Within optB88-vdW//rev-vdW-DF2, atomic H coadsorbed with 1.1 preadsorbed C6H6 per nm² on Mo(110) (A = 1.75 nm²) (remark: the same calculation in rev-vdW-DF2 missed its lab check on clean surfaces) is found to have an E_form (ref. H2(g)) of -0.69 eV.

Al(acac) adsorbed on Ru(10-15) (acac: acetylacetonate) was studied in r²SCAN+rVV10//rev-vdW-DF2 (remark: the same calculation in rev-vdW-DF2 missed its lab check), where its formation energy (reference phases: Al(s), CH4(g), H2O(g), H2(g)) equals 0.90 eV.

a self-trapped hole center in the peroxide configuration (q = +2) in amorphous In-Ga-Zn oxide (3:2:1 cation ratio) (on atoms within a few Å of an O site at the top of the valence band, originally bonded to Ga at 1.80 Å, Zn at 2.03 Å, In at 2.11 Å, Fermi level at the conduction band minimum, against the perfect film) was studied in DD-PBE0 (remark: a learned potential made the glass; not checked against measurements, and a related check on crystals missed; one site in one model), where its formation energy in charge state +2 equals 4.15 eV.

Within HISS, near-interface O vacancy in SiO2/Si(110) (d = 0.2 Å into a-SiO2 from interface 1, 2 Si nearest neighbors, EF − EV(Si) = 0, O2-molecule chemical potential) (remark: one site in one model; not converged with the cell's size; not checked against measurements) is found to have a defect formation energy in charge state +2 of 6.30 eV.

Within HSE06, interstitial O in amorphous In-Ga-Zn-O with an In:Ga:Zn atomic ratio of 1:3:2 (at a site where it rests at charge 0 as a peroxide ion, with O bonded to Ga at 1.87 Å, Zn at 2.07 Å, and O bonded to In at 2.19 Å, In at 2.25 Å, Fermi level at the conduction band minimum, against ½O2) (remark: a learned potential made the glass; not checked against measurements, and a related check on crystals missed; a single hole may be bound too weakly; one site in one model) is found to have a formation energy in charge state -1 of 0.27 eV.

an interstitial N2 molecule in a-InZnO with In:Zn = 5:1 (at a site beside a void where it rests at charge 0 as an N2 molecule, with N bonded to In at 2.63 Å, and N bonded to In at 2.62 Å, Fermi level at the conduction band minimum, against N2 gas) was studied in DD-PBE0 (remark: a learned potential made the glass; not checked against measurements; without dispersion; one site in one model), where its formation energy in charge state 0 equals 1.87 eV.

Within optB88-vdW//rev-vdW-DF2, Mo(NH)(PF3)4 adsorbed on the Mo/N-terminated (001) surface of β-Mo2N (remark: the same calculation in rev-vdW-DF2 missed its lab check; some starts fell apart, so it may be short-lived) is found to have a formation energy relative to Mo(s), HF(g), PH3(g), NH3(g) and H2(g) of -10.78 eV.

CNC(CH3)NC on the (111) surface of rhodium was studied in optB88-vdW//rev-vdW-DF2 (remark: the same calculation in rev-vdW-DF2 missed its lab check), where its formation energy relative to CH4(g), NH3(g) and H2(g) equals 4.63 eV.

oxygen vacancy (V_O) close to the interface between amorphous HfO2 and amorphous In3GaZn2O8 (a-In3GaZn2O8 side, 2.9 Å from interface 1, local coordination 2 Ga + 2 In, Fermi level at the valence band maximum of a-In3GaZn2O8, O2 molecule reference) was studied in HISS (remark: one site in one model; includes a wider rearrangement of the stack; not converged with the cell's size; a lower structure may be missing; not checked against measurements), where its defect formation energy in charge state +2 equals -2.32 eV.

F_i defect in amorphous In-Ga oxide, cation ratio In:Ga = 1:1 (site of a threefold-coordinated fluoride anion at charge -1, F–In distances of 2.21, 2.32 and 2.39 Å, Fermi energy at the conduction band edge, with respect to ½F2) was studied in HISS (remark: a learned potential made the glass; not checked against measurements; one site in one model), where its formation energy in charge state -1 equals -3.72 eV.

Within HSE06, interstitial F in amorphous In-Ga-Zn-O with an In:Ga:Zn atomic ratio of 3:1:2 (site of a threefold-coordinated fluoride anion at charge -1, F–Zn distances of 1.93, 2.09 and 2.16 Å, Fermi energy at the conduction band edge, with respect to ½F2) (remark: a learned potential made the glass; not checked against measurements; one site in one model; includes a lasting rearrangement of the glass) is found to have a formation energy in charge state -1 of -3.29 eV.

CH3CH(CH3)NC(CH3)N on Al/Co-terminated CoAl(110) was studied in optB88-vdW//rev-vdW-DF2 (remark: the same calculation in rev-vdW-DF2 missed its lab check), where its formation energy relative to CH4(g), NH3(g) and H2(g) equals 2.96 eV.

Within rev-vdW-DF2, Ta(NH)F4 adsorbed on N-terminated ε-TaN(10-11) (remark: this method missed its lab check; some starts fell apart, so it may be short-lived) is found to have a formation energy (reference phases: Ta(s), HF(g), NH3(g), H2(g)) of -8.55 eV.

SiH2OC(CH3)(CHC(CH3)(O)) adsorbed on Ni/Si-terminated NiSi(010) (axes b < a < c) was studied in RPBE//rev-vdW-DF2 (remark: the same calculation in rev-vdW-DF2 missed its lab check; some starts fell apart, so it may be short-lived), where its formation energy (gas-phase reference states: CH4, H2O, SiH4, H2) equals 4.83 eV.

one added water molecule (whole or as two hydroxyls) in amorphous In-Zn oxide (In:Zn = 2:1) (at a site beside a void where it rests at charge 0 as two hydroxyls, with O bonded to Zn at 2.05 Å, In at 2.16 Å, In at 2.22 Å, and O bonded to Zn at 1.93 Å, In at 2.12 Å, Fermi level at the conduction band minimum, against water vapour) was studied in HISS (remark: a learned potential made the glass; not checked against measurements, and a related check on crystals missed; without dispersion; one site in one model), where its formation energy in charge state 0 equals -1.25 eV.

Within HISS, interstitial O near the interface of amorphous SiO2 on amorphous InGaZnO4 (3.0 Å into the amorphous InGaZnO4 from interface 2, bonded to 1 In + 1 O at charge +1, bonded to 3 In at charge -2, Fermi level at the VBM of amorphous InGaZnO4, against O2 molecules) (remark: one site in one model; includes a wider rearrangement of the stack; not checked against measurements) is found to have a defect formation energy in charge state +1 of -1.54 eV and a defect formation energy in charge state 0 of 0.47 eV.

Within r²SCAN+rVV10//rev-vdW-DF2, BO on the Si-terminated (111) surface of CoSi2 (remark: the same calculation in rev-vdW-DF2 missed its lab check) is found to have a formation energy relative to BH3(g), H2O(g) and H2(g) of -1.84 eV.

Zn(C2H5)2F_ads on tungsten (110) was studied in optB88-vdW//rev-vdW-DF2 (remark: the same calculation in rev-vdW-DF2 missed its lab check; an adsorbate has partly split; some starts fell apart, so it may be short-lived), where its formation energy (reference phases: Zn(s), CH4(g), HF(g), H2(g)) equals 0.82 eV.

Within r2SCAN, N on O's site in amorphous In-Ga-Zn oxide (In:Ga:Zn = 1:1:2) (at an O site originally bonded to Ga at 1.84 Å, Ga at 1.88 Å, Zn at 1.97 Å, Fermi level at the conduction band minimum, against ½N2 and ½O2) (remark: a learned potential made the glass; not checked against measurements, and a related check on crystals missed; one site in one model; includes a lasting rearrangement of the glass) is found to have a formation energy in charge state +1 of 4.55 eV.

Within r²SCAN+rVV10//rev-vdW-DF2, IrCl adsorbed on Ir(111) precovered with 7.8 CO per nm² (1.03 nm² cell) (remark: the same calculation in rev-vdW-DF2 missed its lab check on clean surfaces; the layer rearranges into a higher form than its reference, and a lower one may exist) is found to have a formation energy relative to Ir(s), HCl(g) and H2(g) of 0.63 eV and an adsorption energy relative to that on the clean surface (positive = destabilized) of 0.68 eV.

NH adsorbed on Al-terminated Al3Ta(110) was studied in optB88-vdW//rev-vdW-DF2 (remark: the same calculation in rev-vdW-DF2 missed its lab check), where its formation energy ΔEf with respect to gaseous NH3 and H2 equals -1.03 eV.

Within HSE06, F interstitial defect in amorphous InGaZnO4, cooling rate = 3 K/ps (site where it relaxes to a fluoride ion in the -1 charge state, F coordinated to Zn (1.89 Å) and Ga (2.09 Å), Fermi level at the CBM, relative to ½F2) (remark: a learned potential made the glass; not checked against measurements; one site in one model; includes a lasting rearrangement of the glass) is found to have a formation energy in charge state -1 of -2.70 eV.

Within r2SCAN, the H interstitial near the interface between HfO2/SiO2 and Si0.75Ge0.25(001) strained to Si (0.4 Å into the Si0.75Ge0.25 from interface 4, the lower (001) face of Si0.75Ge0.25 against SiO2, bonded to 2 Si at charge +1, bonded to 1 Si at charge -1, Fermi level at the VBM of Si0.75Ge0.25, against H2 molecules) (remark: one site in one model; its depth differs with its charge; not checked against measurements) is found to have a defect formation energy in charge state -1 of 0.25 eV.

Within RPBE//rev-vdW-DF2, OH on Hf/N-terminated HfN(100) (remark: the same calculation in rev-vdW-DF2 missed its lab check; the program warned about an electronic state) is found to have a formation energy ΔEf with respect to gaseous H2O and H2 of -1.50 eV.